GGA-PBEsol predicts that a neutral N interstitial in Hf3N2O3 (space group Cmc21) (32-atom cell) has a total spin magnetic moment of the cell of 1 μ_B and a maximum site-projected spin moment of 0.203 μ_B.

BEEF-vdW gives a neutral Hg-site vacancy in HgCr2O4 (space group I4_1/amd) (28-atom supercell) a total spin magnetic moment of the cell of 0.002 μ_B and a maximum site-projected spin moment of 2.749 μ_B.

r2SCAN+D3(BJ)-ATM predicts that a neutral Ga-site vacancy (site 2 of 2) in In5Ga2As7 (space group R3m) (42-atom supercell) (remark: doubtful: the moment doesn't fit the electron count, so bands are partly filled on this k-mesh) has a total spin magnetic moment of the cell of 1.222 μ_B and a maximum site-projected spin moment of 0.246 μ_B.

r²SCAN predicts that a Cr dopant on an In site (site 1 of 2) in bixbyite In2O3 (space group Ia-3) (1 out of 16) has a total spin magnetic moment of the cell of 3 μ_B and a maximum site-projected spin moment of 2.634 μ_B.

LDA gives a S dopant on a N site (site 4 of 6) in ScGa2Al3N6 (space group P3m1) (1 out of 18) a total spin magnetic moment of the cell of 0.920 μ_B and a maximum site-projected spin moment of 0.101 μ_B.

r²SCAN gives Pt substituting for Cu in AgCu2PS4 (space group Pmn21) (1 in 8) a total spin magnetic moment of the cell of 1 μ_B and a maximum site-projected spin moment of 0.350 μ_B.

optB88-vdW gives a neutral Cl-site vacancy (site 2 of 3) in TaCl4 (space group C2/m) (40-atom supercell) (remark: doubtful: the moment doesn't fit the electron count, so bands are partly filled on this k-mesh) a total spin magnetic moment of the cell of 0.840 μ_B and a maximum site-projected spin moment of 0.116 μ_B.

rMS-RPBEl gives O substituting for F (site 3 of 3) in VB2F8 (space group C2/m) (12.5% O) a total spin magnetic moment of the cell of 2 μ_B and a maximum site-projected spin moment of 1.946 μ_B.